Simulation summary

* InMn (space group P6/mmm, hexagonal): DFT-LDA net magnetic moment μ 0.00 μ_B/atom